Computed values

Task: estimate the PBE0-D3(BJ) result for gaseous MnF.
Answer: dipole moment 2.53 D, E_HOMO -5.80 eV, theoretical energy difference between the LUMO and the HOMO 3.56 eV, zero-point vibrational energy (ZPVE) 3.7 kJ mol⁻¹, S°_298 242 J/(mol K) and calculated harmonic wavenumber of the strongest IR absorption band 618 1/cm

Q: What does ωB97X-D3(BJ) give for gaseous BBr2SiBrCl2?
A: The dipole moment is 0.96 D.

Task: estimate the scalar-relativistic r2SCAN result for an isolated pair of neutral Na and Hf atoms (lowest electronic state found, positive if the Hf end is positive).
Answer: electric dipole moment μ(r = 0.6 Å) -2.56 D, electric dipole moment μ(r = 0.7 Å) -0.12 D, electric dipole moment μ(r = 0.8 Å) -0.22 D, electric dipole moment μ(r = 0.9 Å) -0.39 D, electric dipole moment μ(r = 1 Å) -0.42 D and electric dipole moment μ(r = 1.1 Å) -0.47 D

Q: What does PBE0-D3(BJ) give for gaseous Ge(iBu)Cl3?
A: The dipole moment is 3.32 D, the E_HOMO is -8.79 eV, the theoretical energy difference between the LUMO and the HOMO is 7.49 eV, the zero-point vibrational energy (ZPVE) is 332.5 kJ mol⁻¹, the S°_298 is 455 J/(mol K) and the calculated harmonic wavenumber of the strongest IR absorption band is 429 1/cm.

Task: estimate the ωB97M-V without VV10//ωB97X-D3(BJ) result for gaseous TiH (name: titanium monohydride).
Answer: dipole moment 2.78 D

Q: What does ωB97M-V without VV10//ωB97X-D3(BJ) give for gaseous W(OMe)3 (name: trimethoxotungsten)?
A: The dipole moment is 2.29 D.

Task: estimate the ωB97X-D3(BJ) result for gaseous Hf(CH2SiH2CH2SiH2Cl)CpCl2.
Answer: dipole moment 2.52 D

Task: estimate the scalar-relativistic r2SCAN result for an isolated system of one neutral chromium atom and one neutral krypton atom (positive sign corresponds to δ+ on Kr, lowest electronic state obtained).
Answer: electric dipole moment μ(r = 1.2 Å) -0.69 D, electric dipole moment μ(r = 1.3 Å) -0.76 D, electric dipole moment μ(r = 1.4 Å) -0.60 D, electric dipole moment μ(r = 1.5 Å) -0.30 D, electric dipole moment μ(r = 1.6 Å) 0.16 D and electric dipole moment μ(r = 1.8 Å) 3.86 D

Q: What does rev-vdW-DF2 give for gaseous Zr(C7H13N2)2(NMe2)2 (C7H13N2 has SMILES CN=C(C)C=C(C)[N-]C) (from the crystal with space group P21/c, 4 formula units per primitive cell)?
A: The dipole moment is 2.11 D and the average length of the Zr–N bonds is 2.223 Å.

Q: What does ωB97M-V without VV10//ωB97X-D3(BJ) give for gaseous TeHF (name: fluorohydridotellurium)?
A: The dipole moment is 2.21 D.

Task: estimate the rev-vdW-DF2 result for gaseous InC8H20NO, the monomer of In2(C6H14NO)2(Me)4 (C6H14NO has SMILES CNCC(C)(C)C[O-]) (from the crystal with space group P21/c, 2 formula units per primitive cell, hypothetical packing copied from the Al analogue).
Answer: dipole moment 4.24 D

Task: estimate the ωB97X-D3(BJ) result for gaseous Sc(CH3N(CH3)NH)Cl2.
Answer: dipole moment 5.76 D

Q: What does scalar-relativistic r2SCAN give for an isolated pair of neutral He and Ga atoms (lowest electronic state found, positive if the Ga end is positive)?
A: The electric dipole moment μ(r = 0.7 Å) is -3.13 D, the electric dipole moment μ(r = 0.8 Å) is -3.14 D, the electric dipole moment μ(r = 0.9 Å) is -3.04 D, the electric dipole moment μ(r = 1 Å) is -2.89 D, the electric dipole moment μ(r = 1.1 Å) is -2.69 D and the electric dipole moment μ(r = 1.2 Å) is -2.47 D.

Task: estimate the ωB97M-V without VV10//ωB97X-D3(BJ) result for gaseous Mo(CO)4(PMe3) (name: tetracarbonyl(trimethylphosphine)molybdenum).
Answer: dipole moment 6.13 D

Task: estimate the PBE0-D3(BJ) result for gaseous Si(iBu)Cl3.
Answer: dipole moment 2.33 D, E_HOMO -8.81 eV, theoretical energy difference between the LUMO and the HOMO 8.43 eV, zero-point vibrational energy (ZPVE) 336.2 kJ mol⁻¹, S°_298 439 J/(mol K) and calculated harmonic wavenumber of the strongest IR absorption band 594 1/cm

Task: estimate the scalar-relativistic r2SCAN result for an isolated system of one neutral carbon atom and one neutral krypton atom (positive sign corresponds to δ+ on Kr, lowest electronic state obtained).
Answer: electric dipole moment μ(r = 0.9 Å) 2.26 D, electric dipole moment μ(r = 1 Å) 2.89 D, electric dipole moment μ(r = 1.1 Å) 3.45 D, electric dipole moment μ(r = 1.2 Å) 3.88 D, electric dipole moment μ(r = 1.3 Å) 4.14 D and electric dipole moment μ(r = 1.4 Å) 4.25 D

Task: estimate the ωB97M-V without VV10//ωB97X-D3(BJ) result for gaseous ZrCl(OMe)3 (name: chlorotrimethoxozirconium).
Answer: dipole moment 3.70 D

Task: estimate the scalar-relativistic r2SCAN result for an isolated system of one neutral scandium atom and one neutral yttrium atom (positive sign corresponds to δ+ on Y, lowest electronic state obtained).
Answer: electric dipole moment μ(r = 0.6 Å) 1.99 D, electric dipole moment μ(r = 0.7 Å) 2.37 D, electric dipole moment μ(r = 0.8 Å) 1.74 D, electric dipole moment μ(r = 0.9 Å) 0.92 D, electric dipole moment μ(r = 1 Å) 0.21 D and electric dipole moment μ(r = 1.1 Å) 0.11 D

Task: estimate the PBE0-D3(BJ) result for gaseous LuBr3.
Answer: dipole moment 0.00 D, E_HOMO -8.47 eV, theoretical energy difference between the LUMO and the HOMO 5.58 eV, zero-point vibrational energy (ZPVE) 5.0 kJ mol⁻¹, S°_298 374 J/(mol K) and calculated harmonic wavenumber of the strongest IR absorption band 252 1/cm

Q: What does rev-vdW-DF2 give for gaseous Co(iPr-amd)2 (from the crystal with space group C2/c, 2 formula units per primitive cell, an ordered model of a disordered crystal)?
A: The dipole moment is 0.16 D, the lowest harmonic vibrational frequency is 17 1/cm and the average length of the Co–N bonds is 1.998 Å.

Task: estimate the ωB97X-D3(BJ) result for gaseous PtH2(acac)2 (acac: acetylacetonate).
Answer: dipole moment 2.89 D

Q: What does PBE0-D3(BJ) give for gaseous CH3CH2CHCH2?
A: The electric dipole moment is 0.52 D, the E_HOMO is -7.34 eV, the theoretical ε_LUMO − ε_HOMO is 7.23 eV, the zero-point vibrational energy (ZPVE) is 285.4 kJ mol⁻¹ and the absolute entropy at 298 K and standard pressure is 292 J/(mol K).

Task: estimate the ωB97M-V without VV10//ωB97X-D3(BJ) result for gaseous CoBr3 (name: cobalt tribromide).
Answer: dipole moment 0.00 D

Task: estimate the ωB97X-D3(BJ) result for gaseous Mo(SiH3)F5.
Answer: dipole moment 2.70 D